Calculations on BaS2 (barium disulfide) [C2/c] (+4.5% shear strain between [100] and [010]) with DFT (PBE) yield a lowest optical phonon at the zone centre (negative if imaginary) of 64.66 cm⁻¹.

With PET-MAD-S 1.6 (machine-learned potential), we obtain for WMo2Si6 [C222] (+1% uniaxial strain along [100]) a lowest optical phonon at the zone centre (negative if imaginary) of 162.9 cm⁻¹.

Calculations on ZrTeO4 [Cmmm] with DFT (PBEsol) yield a lowest optical phonon at the zone centre (negative if imaginary) of -239.2 cm⁻¹ and a mean electronic relative permittivity of 7.186.

Calculations on Mg3SSe2 [P3m1] with SevenNet-0 (machine-learned potential) yield a lowest optical phonon at the zone centre (negative if imaginary) of 50.70 cm⁻¹.

With PET-OMAD-S (machine-learned potential), we obtain for SnPbGe2 [Pmm2] (-2.4% biaxial strain in the (100) plane, other dimensions held) a lowest optical phonon at the zone centre (negative if imaginary) of 27.36 cm⁻¹.

With MACE-MPA-0 (machine-learned potential), we obtain for tetragonal zirconium dihydride (remark: doubtful: it relaxed to a cell whose proportions differ from the given one's by over 8%) a lowest optical phonon at the zone centre (negative if imaginary) of 962.0 cm⁻¹.

Calculations on Hg2SeTe [R3m] with DFT (PBE) yield a lowest optical phonon at the zone centre (negative if imaginary) of 18.92 cm⁻¹.

With MACE-MPA-0 (machine-learned potential), we obtain for Ta2AsP [Imm2] (+3% uniaxial strain along [010]) a lowest optical phonon at the zone centre (negative if imaginary) of 102.8 cm⁻¹.

Calculations on Ge3Si [P3m1] (-1% uniaxial strain along [0001]) with DFT-LDA yield a lowest optical phonon at the zone centre (negative if imaginary) of 55.54 cm⁻¹.

With DFT-LDA, we obtain for Sc2Ge2S5 [P-3m1] a lowest optical phonon at the zone centre (negative if imaginary) of 35.46 cm⁻¹.

With PBE+D3(BJ), we obtain for matlockite-type calcium hydride bromide (+2% biaxial strain in the (001) plane, other dimensions held) a lowest optical phonon at the zone centre (negative if imaginary) of 79.87 cm⁻¹.

Calculations on Sc4GaN5 [R-3m] with MACE-MPA-0 (machine-learned potential) yield a lowest optical phonon at the zone centre (negative if imaginary) of 91.48 cm⁻¹.

With MACE-MPA-0 (machine-learned potential), we obtain for a free-standing 2D crystal of HfSeTe (+0.75% biaxial strain in its plane) a lowest optical phonon at the zone centre (negative if imaginary) of 98.63 cm⁻¹.

Calculations on GaScSi2O7 [C2] with DFT (PBE) yield a lowest optical phonon at the zone centre (negative if imaginary) of 144.9 cm⁻¹.

Calculations on Ni4TiSiO8 [F-43m] (on the lattice of Ni4TiGeO8) with DFT (PBEsol) yield a lowest optical phonon at the zone centre (negative if imaginary) of 145.1 cm⁻¹.

With DFT (PBEsol), we obtain for Mg3BiPAs2 [P-6m2] (at 0.5 GPa) a lowest optical phonon at the zone centre (negative if imaginary) of -28.15 cm⁻¹.

With DFT (PBE), we obtain for 3C-silicon carbide (-1.5% uniaxial strain along [001]) a lowest optical phonon at the zone centre (negative if imaginary) of 778.9 cm⁻¹.

With MACE-MPA-0 (machine-learned potential), we obtain for cubic Laves phase NaAu2 a lowest optical phonon at the zone centre (negative if imaginary) of 48.37 cm⁻¹.

With Stillinger-Weber (force field), we obtain for Hg2STe [P3m1] (-0.5% biaxial strain in the (0001) plane) a lowest optical phonon at the zone centre (negative if imaginary) of 45.09 cm⁻¹.

With DFT-LDA, we obtain for Zn6MnO8 [Fm-3m] a lowest optical phonon at the zone centre (negative if imaginary) of 75.55 cm⁻¹.

Calculations on a free-standing 2D crystal of InGaS2 (+2% biaxial strain in its plane) with r2SCAN meta-GGA yield a lowest optical phonon at the zone centre (negative if imaginary) of 57.01 cm⁻¹.

Calculations on In3GaSe3S [P3m1] with SevenNet-l3i5+D3(BJ) (machine-learned potential) yield a lowest optical phonon at the zone centre (negative if imaginary) of 17.28 cm⁻¹.

Calculations on hexagonal gadolinium oxide [P-3m1] (-3% uniaxial strain along [1-100]) with r2SCAN meta-GGA yield a lowest optical phonon at the zone centre (negative if imaginary) of 103.3 cm⁻¹.

With GFN1-xTB (tight binding), we obtain for HfV3N4 [P4/mmm] a lowest optical phonon at the zone centre (negative if imaginary) of -87.38 cm⁻¹.